Na₃ReO₅ (space group P3₁21) / HSE06 / theoretical smallest direct gap: 4.03 eV / theoretical electronic band gap Eg with SOC included: 3.97 eV / theoretical lowest direct bandgap including spin-orbit interaction: 3.99 eV
Sr3NiInO6 (space group C2/c) / HSE06 / theoretical smallest direct gap: 2.45 eV
C₁₀H₁₈N₈NiO₂ (space group P-1) / r2SCAN+rVV10 / theoretical smallest direct gap: 1.68 eV
Cs₂IrBr₄Cl₂ (space group I4/mmm) / HSE06 / theoretical smallest direct gap: 1.12 eV
Ra2PmRuO6 (space group Fm-3m) / HSE06 (remark: 4f levels left out) / theoretical smallest direct gap: 2.36 eV
K₂Hg₂(SO₃)Cl₄ (space group P2₁/m) / HSE06 / theoretical smallest direct gap: 3.92 eV / theoretical electronic band gap Eg with SOC included: 3.49 eV / theoretical lowest direct bandgap including spin-orbit interaction: 3.93 eV
C13H11N7O3 (space group P2/c) / HSE06 / theoretical smallest direct gap: 3.22 eV / theoretical electronic band gap Eg with SOC included: 3.20 eV
Cu2CdGeTeSe3 (space group Cm) / HSE06 / theoretical smallest direct gap: 0.80 eV / theoretical electronic band gap Eg with SOC included: 0.68 eV / theoretical lowest direct bandgap including spin-orbit interaction: 0.68 eV
Am₂ZrTiO₆ (space group I4/m) / HSE06 / theoretical smallest direct gap: 0.59 eV
RbSn₂MoF₈ (space group P-1) / HSE06 / theoretical smallest direct gap: 3.75 eV
Li2EuSiO4 (space group I-42m) / HSE06 / theoretical smallest direct gap: 3.14 eV
Tl4OSe (space group P21/m) / r2SCAN+rVV10 / theoretical smallest direct gap: 0.38 eV / theoretical electronic band gap Eg with SOC included: 0.11 eV